DFT results

ordered TiS0.5Te1.5 [Pm]; rev-vdW-DF2; E_f -0.91 eV per atom
Pd2AuIn [P4/mmm]; DFT (PBEsol); cell volume per atom 16.3 A^3/atom
Ti3Se5Te [R3], on the lattice of Hf3Se5Te; r²SCAN+D3(BJ); ⟨dNN⟩ 2.611 Å; average Ti-site bond length (6 nearest neighbors) 2.636 Å
TiFe4Ir [F-43m], +2.4% uniaxial strain along [001], other dimensions held; DFT (PBEsol); D(E) averaged from about 0.2 eV below to about 0.2 eV above EF 1.223 states/eV per atom; electron spin polarization in an energy window around EF -19.69 %; maximum local spin moment 1.773 μB; magneto-crystalline anisotropy energy per atom (positive values indicate an easy axis) -0.043 meV/atom; Ku -0.562 MJ/m³; orbital moment m_orb of the most strongly magnetic element 0.088 μB
dimanganese trioxide [R-3]; SevenNet-l3i5 (machine-learned potential); lowest zone-center optical phonon frequency (negative if imaginary) 53.95 cm-1
Pd4ZnO8 [R-3m]; DFT-LDA (remark: doubtful: it includes the strain energy of another functional's geometry); E_f -0.76 eV per atom
Hf4ZrVN4 [Cm]; v2-sregTM; D(E) averaged from about 0.2 eV below to about 0.2 eV above EF 0.475 states/eV per atom
W6PtRh [P4/mmm], ε = +2% along [001], all other strain components zero; PET-OMat-S (machine-learned potential); E_strain 6.184 meV/atom; uniaxial stress (tension positive) 6.163 GPa